{"compound": "AgCu6", "space_group": "R-3, no. 148", "system": "point defect In_{Ag}, 1/4 substitution", "method": "r²SCAN", "a [Å]": 6.875, "lattice parameter c [Å]": 6.382, "⟨d⟩ from the doped site to its 12 NNs [Å]": 2.652, "relative variation of the volume per atom [%]": 1.060}